* tetragonal Cr2B (I4/mcm): revTPSS DOS near EF (about ±0.2 eV) 0.837 states/eV per atom
* trigonal ZrTaNb2N4 (P3m1), (0001) in-plane biaxial strain of +2.4%: LDA (VWN) DOS near EF (about ±0.2 eV) 0.267 states/eV per atom